AgGaSe2(110)/CdGeAs2(110) interface by r2SCAN+rVV10 (remark: not checked against measurements) → VBM of AgGaSe2 relative to CdGeAs2 -0.47 eV, CBM of AgGaSe2 relative to CdGeAs2 0.23 eV
Si(100)/α-FeSi2 interface, with F segregation by r2SCAN → interfacial energy γ 0.14 J/m²
SiO2/Si(110) graded interface with In substituted for Si, areal density 1.59 × 10¹⁴ cm⁻² by HSE06 (remark: an idealized interface; this method failed its lab check) → E_seg (from bulk Si) -0.40 eV
I-42d ZnGeP2(101) on I-42d CuInS2(101), fit 2 by HSE06 (remark: this method missed its lab check) → VBM of ZnGeP2 relative to CuInS2 0.16 eV, CBM of ZnGeP2 relative to CuInS2 0.84 eV
a-SrTiO3 gate dielectric on AlGaAs2 by r2SCAN (remark: a learned potential made the glass; this method failed its lab check) → mass density of the insulator 3.831 g cm⁻³, ε∞ of the gate dielectric 3.481
P63/mmc Mg(0001) on C2/c V2Se9(110) by r2SCAN+rVV10 with HSE06 band edges (remark: this method failed a lab check: a barrier's change between two metals on one substrate) → Schottky barrier to the conduction band 0.56 eV, Schottky barrier to the valence band 0.97 eV
MnPt(110) contact to hexagonal CdS(10-10) by r2SCAN+rVV10 with HSE06 band edges (remark: this method failed a lab check: a barrier's change between two metals on one substrate) → Schottky barrier to the conduction band 0.48 eV, Schottky barrier to the valence band 1.71 eV
diamond(100)/ErH2 interface by r2SCAN → interfacial energy γ 2.60 J/m²
KZnF3(100)/PbClF(001) interface by r2SCAN+rVV10 with HSE06 band edges → VBM of KZnF3 relative to PbClF 0.55 eV
RhIn on β-Ga2O3(-201) by r2SCAN → interfacial energy γ 1.18 J/m²
MgAl2O4(100)/Ba3In2O6(001) interface by r2SCAN+rVV10 with HSE06 band edges → VBM of MgAl2O4 relative to Ba3In2O6 -2.12 eV, CBM of MgAl2O4 relative to Ba3In2O6 3.04 eV
Ru3Rh on top of a-ZrO2 by r2SCAN (remark: a learned potential made the glass; this method failed a lab check: effective work function on HfO₂) → WF_eff 4.476 eV
RbErS2(10-14) covered by cubic TaN(100) by r2SCAN+rVV10 (remark: this method failed a lab check: work of separation) → separation work 0.95 J/m²
InP(110) covered by cubic CdS(110) by r2SCAN+rVV10 → separation work 1.39 J/m², minimum distance across the interface 2.52 Å, interfacial dipole shift 0.20 eV
K2PdCl4(100) covered by Y2BiO2(101) by r2SCAN+rVV10 → minimum interfacial distance 2.69 Å, interface dipole potential step ΔV -0.68 eV
NiSi2(110) covered by cubic LaAlO3(110) by r2SCAN+rVV10 (remark: an idealized interface; this method failed its lab check) → clamped-ion inverse interface capacitance -0.2 m²/F, extra SiO₂-equivalent thickness with electronic screening only -0.1 Å